Calculated properties

## hydroxylated (101) face of α-cristobalite SiO2 with 4.9 OH nm⁻² present as single silanols, band of the skeletal bend at N bonded to two C and Zr (mixed with the Zr-N stretch of N bonded to two C and Zr; one mode per cell) at the reacting site after the step Hf-O-H* + Zr(NMe2)4 → Hf-O-Zr(NMe2)3* + HNMe2 (earlier: HfCl4 binds at O-H and loses Cl as HCl, then H2O replaces the grafted group's Cl with OH, releasing HCl (three times)), 1.6 nm² per periodic cell
r2SCAN+rVV10 results
remark: not checked against measurements; the product may have lower forms
infrared intensity per cell for polarization perpendicular to the surface: 5.2 km/mol

## interstitial H near the SiO2/Si0.75Ge0.25(110) interface, with the Si0.75Ge0.25 strained to Si, 0.2-Å depth in Si0.75Ge0.25 relative to interface 1, 1 Si first neighbours at q = +1 versus 1 at q = -1
HISS results
remark: one site in one model; shallow levels aren't counted; its rebonding leaves an atom further out short of a bond; its depth differs with its charge
thermodynamically stable charge state for E_F at the Si0.75Ge0.25 valence band maximum: 1 e
q (E_F at Si0.75Ge0.25 CBM): -1 e

## Ge, Re(Ge), lowest-energy structure taken separately for each charge
DD-r2SCAN results
(0/−) thermodynamic transition level above the valence band edge: 0.06 eV
pressure coefficient of ε(0/-1) − E_V: -4 meV/GPa
pressure coefficient of the depth of the (0/-1) charge transition level below the conduction band edge: 52 meV/GPa

## system of one H atom and an unsupported 1H-WSe2 monolayer with one vacant Se site in its upper face, resting site of an atom coming from above
rev-vdW-DF2 on r2SCAN+rVV10 geometries results
total spin moment M_s: 1 μ_B

## NH2 adsorbed on the (111) surface of Rh precovered with 2.5 Me-amd per nm², 1.57 nm² cell, Me-amd: N,N'-dimethylacetamidinate
optB88-vdW//rev-vdW-DF2 results
remark: the same calculation in rev-vdW-DF2 missed its lab check on clean surfaces; the clean surface's cell may differ in width
change in adsorption energy relative to the clean surface (positive = weaker binding): 0.12 eV

## Co(tmeda)Cl2* + SiH3* → Co(tmeda)Cl* + SiH3Cl* over Co/Si-terminated CoSi2(110), tmeda: tetramethylethylenediamine
r2SCAN+rVV10//rev-vdW-DF2 results
remark: this method puts whole depositions too far uphill
energy change of the surface reaction, each species adsorbed on its own: 0.47 eV

## the reaction SiClF2* → SiF2* + Cl* on Mo/Si-terminated tetragonal MoSi2(110)
RPBE//rev-vdW-DF2 results
activation energy from the adsorbed reactant: 0.06 eV

## tetragonal rutile SnO2, As(O), charge state +5, off-site As (interstitial–vacancy-like), free-carrier scattering neglected, directionally averaged
r2SCAN + T-matrix and Boltzmann transport results
remark: this method missed its lab check on dopants that give free carriers; the defect's scattering is probably a little low; its structure depends on the supercell's size
defect density threshold for 10% suppression of κ_ph at T = 300 K: 4.8e+18 cm^-3
defect density threshold for 50% suppression of κ_ph at T = 300 K: 6.4e+19 cm^-3

## aqueous cleavage of the Si-O bond of Si-OH at a corner of the cage Si4O6, whose other corners bear H (a cluster model of SiO2) by HF2⁻, 3 added explicit waters, c(etchant) = 1 mol/L, along the associative path
PBE0-D3(BJ)/SMD//B3LYP-D4 results
remark: this method missed its lab check
overall free-energy barrier ΔG‡ (25 °C, largest climb from the reactants or any earlier minimum): 37.6 kJ mol⁻¹
log10(k_Eyring/s⁻¹) per bond at 25 °C with 1 mol/L etchant: 6.2

## the gas-phase ligand exchange PtH2(CH3)Cp + AlH3 → PtH3Cp + AlH2(CH3)
transition-state theory with Eckart tunneling on CCSD(T)//ωB97X-D3(BJ) results
remark: not checked against measurements; one step's saddle wasn't found in DFT; its basis overbinds saddles with such heavy atoms, so the barrier is probably too low
base-10 logarithm of the limiting high-pressure rate constant k_∞ in cm³ molecule⁻¹ s⁻¹ at 100 °C: -19.5
base-10 logarithm of the limiting high-pressure rate constant k_∞ in cm³ molecule⁻¹ s⁻¹ at 200 °C: -18.2
base-10 logarithm of the limiting high-pressure rate constant k_∞ in cm³ molecule⁻¹ s⁻¹ at 300 °C: -17.3
base-10 logarithm of the limiting high-pressure rate constant k_∞ in cm³ molecule⁻¹ s⁻¹ at 400 °C: -16.7

## amorphous In-Ga-Zn-O (In:Ga:Zn = 2:1:3), O atom (bonded to 3 In and 1 Zn; to 2 In and 2 Zn without the defect; 3.10 Å from the defect) at interstitial H (charge -1; as H on metal; nearest metals Zn at 1.7 Å, In at 1.9 Å, Zn at 2.9 Å, Zn at 3.4 Å and Ga at 3.5 Å)
HSE06 on r2SCAN geometries results
remark: such values missed their lab check; a learned potential made the glass; usually not the lowest form at this charge; includes a lasting rearrangement of the glass
C_Q (e²qQ/h) of ¹⁷O: 2.28 MHz

## saddle point for the gas-phase MoF5 + CH3OH → Mo(CH3O)F4 + HF protonolysis reaction, doublet pathway
ωB97X-D3(BJ) results
magnitude of the imaginary vibrational frequency: 641 cm^-1
total Hirshfeld charge of the reactant 1 fragment: -0.11 e
summed atomic spin populations Σρ_spin of the reactant 1 fragment: 0.98

## (0001) face of β-Si3N4 bearing 6.0 NH2 and 6.0 NH per 100 Å², reaction Si-N-H* + Ti(NMe2)4 → Si-N-Ti(NMe2)3* + HNMe2 (next cycle's ligand exchange; following N-H* + SiCl4 → N-SiCl3* + HCl and then N-SiCl3* + NH3 → N-SiCl2(NH2)* + HCl and then N-SiCl2(NH2)* + NH3 → N-SiCl(NH2)2* + HCl and then N-SiCl(NH2)2* + NH3 → N-Si(NH2)3* + HCl; the grafted Si is bonded to one NH of the surface), A_cell = 1.50 nm²
HSE06-D3(BJ)//r2SCAN+rVV10 with a ωB97M-V cluster correction results
remark: not checked against measurements; includes a rearrangement after desorption
ΔE for desorption of the volatile product: -0.26 eV

## O vacancy near the interface of HfO2/SiO2 on Si(001) (model 2), d = 0.3 Å on the amorphous HfO2 side of interface 3 (second SiO2/HfO2 interface), coordinated by 3 Hf
HSE06 results
remark: one site in one model; the defect moves or rebonds away from this site
net spin moment of the cell at charge +2: 0.00 μ_B
shortest Hf-Hf distance across the vacancy in charge state +2: 3.24 angstrom

## hexagonal WC [P-6m2], tin diffusion by exchange with a vacancy, on the W sublattice, in a pair with one W vacancy
RPBE on r2SCAN geometries results
remark: not checked against measurements; activation energies built on it missed their lab check
activation energy for migration within the (001) plane: 3.99 eV
E_m (3D), upper bound: 4.02 eV
peak energy of the highest impurity–vacancy exchange step, measured from the most strongly bound impurity–vacancy pair: 1.30 eV

## beta-Ga2O3 [C2/m], Si(Ga)–Ca(Ga) complex, q = 0, 6-fold and 4-fold coordinated Ga sites, host Ga–O bond lengths 1.94–2.07 Å and 1.84–1.87 Å, respectively
r2SCAN results
remark: such values missed their lab check, which had only other elements
initial-state shift in Ga 2p core-electron binding energy (ΔCEBE) from its perfect-crystal value, for a single atom 2.7 Å from the defect center: 0.21 eV
initial-state shift in Ga 2p core-electron binding energy (ΔCEBE) from its perfect-crystal value, for a single atom 2.8 Å from the defect center: -0.02 eV
initial-state shift in Ga 2p core-electron binding energy (ΔCEBE) from its perfect-crystal value, for a single atom 3.6 Å from the defect center: 0.34 eV
initial-state shift in Ga 2p core-electron binding energy (ΔCEBE) from its perfect-crystal value, for a single atom 4.0 Å from the defect center: 0.29 eV
initial-state shift in Ga 2p core-electron binding energy (ΔCEBE) from its perfect-crystal value, for a single atom 4.2 Å from the defect center: -0.25 eV

## 4H-polytype SiC(0001) with a full layer of H, one on each top Si atom, recoil ejection of SiH from the surface, kick 50° from the outward normal at a random open azimuth to the group SiH as a whole, which has 3 Si-C bonds to the surface and whose Si lies 1.49 Å below the highest atom, 0.98 nm² cell at 0 K, one trajectory after a recoil of 14.91 eV
r2SCAN molecular dynamics results
normal kinetic energy of SiH at 105.82 fs: 0.27 eV
normal kinetic energy of SiH at 150.53 fs: 0.14 eV
normal kinetic energy of SiH at 213.66 fs: 0.08 eV

## amorphous In-Ga-Zn-O (In:Ga:Zn = 3:1:2), Ga atom (bonded to 5 O; to 4 O without the defect; 3.25 Å from the defect) at an O vacancy with one H 4.0 Å away (charge -1; as H on metal; the missing O was bonded to 2 In and 2 Zn; the metals nearest to the vacant site are In at 1.3 Å, In at 1.7 Å, In at 2.8 Å, Zn at 3.8 Å and Ga at 3.8 Å)
LAK on r2SCAN geometries results
remark: such values missed their lab check; a learned potential made the glass; metals trap two of the electrons, and in HSE06 such forms are almost never as stable as charge +1
quadrupole interaction constant C_Q of the ⁷¹Ga nucleus: -15.7 MHz

## diamond (C), Pd(C), charge -2, spin 1, about C3v symmetry, nucleus: C with 4 C at 1.49 to 1.57 Å, 2.56 Å from the atom with the most spin, mean of 6 alike
HSE06 results
principal ¹³C hyperfine coupling constant of smallest magnitude: -5.33 MHz
A(¹³C) principal value (second largest in magnitude): -6.12 MHz
largest-magnitude principal component of the carbon-13 HFC tensor: -7.00 MHz
part of the ¹³C hyperfine constant a_iso due to core-electron spin polarization: 1.03 MHz

## stepped Ir(211) carrying a layer of F atoms, 5.5 F atoms per nm²
RPBE on rescaled rev-vdW-DF2 geometries results
remark: the same calculation in rev-vdW-DF2 missed its lab check on pure metals
E_ads per F atom vs. gas-phase HF − ½ H2, negative when exothermic: -0.02 eV

## Ni2Al3 thermal ALD with alternating Ni(PF3)4 and Al(C2H5)3 pulses, Ni(PF3)4 first, on Al-terminated Ni2Al3(10-11), doses: 10 Pa for 2 s then 100 Pa for 10 s, with 5 s purges
a mean-field microkinetic model on RPBE//rev-vdW-DF2 (worse than guessing on published processes) results
remark: this model missed its lab check; the cycles deposit an excess of the co-reactant's metal; the co-reactant alone keeps depositing its own metal; not yet steady
net per-cycle Al growth at 200 °C: 12 atoms/nm²
net per-cycle Ni growth at 200 °C: 0.00 atoms/nm²

## gaseous SiH3(hfac), name: (hexafluoroacetylacetonato)silane
G0W0@ωB97X-D3(BJ)//ωB97X-D3(BJ) results
remark: not checked against measurements
vertical ionization energy from occupied level 25 (counted from the HOMO, degenerate levels as one): 26.4 eV
vertical ionization energy from occupied level 26 (counted from the HOMO, degenerate levels as one): 33.4 eV
vertical ionization energy from occupied level 27 (counted from the HOMO, degenerate levels as one): 38.6 eV

## bixbyite In2O3 [Ia-3], Os(In), 6-fold O-coordinated In site, mean distance 2.19 Å, total magnetic moment 2 μB for q = +3 and 3 μB for q = +2, metastable configuration for q = +2
HSE06 results
(3+/2+) thermodynamic transition level above the valence band edge: 0.99 eV
(3+/2+) thermodynamic transition level below the conduction band edge: 1.61 eV

## amorphous In-Ga mixed oxide with a molar In-to-Ga ratio of 1:5, Ga atom (bonded to 5 O; to 4 O without the defect; 3.64 Å from the defect) at an O vacancy (charge +2; the missing O was bonded to 3 Ga; nearest metals Ga at 1.8 Å, Ga at 1.9 Å, Ga at 3.3 Å, Ga at 3.5 Å and Ga at 3.6 Å)
LAK on r2SCAN geometries results
remark: such values missed their lab check; a learned potential made the glass; includes a lasting rearrangement of the glass
quadrupole interaction constant C_Q of the ⁷¹Ga nucleus: 11.9 MHz

## amorphous In-Zn mixed oxide with a molar In-to-Zn ratio of 1:5, Zn atom (neighbours O at 1.95, 1.98 and 2.05 Å; H at 1.57 Å; nearest metal Zn at 2.63 Å; 1.57 Å from the defect) at an O vacancy with one H 2.2 Å away (charge -1; as H on metal; the missing O was bonded to 4 Zn; the metals nearest to the vacant site are Zn at 1.6 Å, Zn at 1.6 Å, Zn at 1.9 Å, Zn at 2.3 Å and Zn at 3.4 Å)
LAK ΔSCF on r2SCAN geometries results
remark: not checked against measurements; a learned potential made the glass; it may ionize in a larger cell; metals trap two of the electrons, and in HSE06 such forms are almost never as stable as charge +1; without the cell's charged background, about 0.2 eV higher per unit of positive charge
Zn 2p BE shift vs. mean Zn BE of the defect-free film: -0.03 eV

## interstitial H atom near the interface of HfO2 with GaN(0001), 2.4 Å into the GaN from interface 2, the N face, (000-1), of GaN against HfO2, bonded to 1 N at charge +1, bonded to 3 Ga at charge -1, Fermi level at the VBM of GaN, against H2 molecules
HSE06 results
remark: one site in one model; its depth differs with its charge; not checked against measurements
formation energy, charge state +1: -2.67 eV

## amorphous Ga-Zn mixed oxide with a molar Ga-to-Zn ratio of 1:2, Zn atom (bonded to 5 O; 2.76 Å from the defect) at interstitial H (charge -1; as a hydroxyl; nearest metals Ga at 2.5 Å, Zn at 2.6 Å, Zn at 2.7 Å, Zn at 2.8 Å and Ga at 2.8 Å)
HSE06 on r2SCAN geometries results
remark: such values missed their lab check; a learned potential made the glass; metals trap two of the electrons, and in HSE06 such forms are almost never as stable as charge +1; the sign means little, as η is near 1
zinc-67 quadrupolar coupling C_Q: -19.4 MHz

## post-reaction complex for the gas-phase ligand metathesis BCl2CH3 + Al(CH3)3 → BCl(CH3)2 + Al(CH3)2Cl, calculated as a singlet
PBE0-D3(BJ)//ωB97X-D3(BJ) results
remark: not checked against measurements
ΔH(298 K) relative to separated reactants: -156.0 kJ mol⁻¹

## chlorinated monoclinic HfO2(-111), with 2.3 terminal Cl and 6.9 bridging Cl per nm², etch step *HfCl2 + *O + HF(g) + HF(g) → *HfCl2-F + *O-H + HF(g), where F is shared with Hf (HF splitting its H-F bond over HfCl2 and O, with a second HF as the proton's relay), at a site where one Hf atom starts bonded to O at 1.98, O at 2.03, O at 2.06, O at 2.17, O at 2.31, Cl at 2.42, Cl at 2.73 Å, 1.31 nm² cell
transition-state theory on RPBE//r2SCAN+rVV10 results
remark: not checked against measurements; a higher saddle may lie on the way; includes the strain of a crowded layer
log10 of the rate constant (s⁻¹) from the adsorbed state at 25 °C: -24.1

## one Nb atom filling a monovacancy 4.4 Å beneath the Ru(10-11) surface
RPBE on rescaled rev-vdW-DF2 geometries results
remark: the same calculation in rev-vdW-DF2 missed its lab check on pure metals
formation energy of substitutional Nb on the Ru site (referenced to the elemental solids): -0.60 eV

## an extra Pb atom in organosilicate glass (SiCOH) with CH2 as a quarter of its bridges, mean over cells' lowest sites
r2SCAN results
remark: not checked against measurements; the glass is a bond-switching model
(2+/+) thermodynamic transition level above the valence band edge: 1.53 eV
(+/0) thermodynamic transition level above the valence band edge: 2.51 eV

## ordered Hf0.5Zr0.5O2 [Pc], Ta(Hf)–Sr(Hf) complex, polar orthorhombic phase, Hf and Zr in alternate (001) planes, charge 0, spin 1/2, about C1 symmetry, nucleus: Zr with 7 O at 2.01 to 2.33 Å, 2.1 Å from the atom with the most spin
r2SCAN on HSE06 geometries results
remark: this charge is never the stable one; the isotropic part is numerically unsure by about 3 MHz; the isotropic part lacks core polarization; in a test radical the isotropic part was over 25% off the all-electron value
⁹¹Zr Fermi contact term A_iso: 12.4 MHz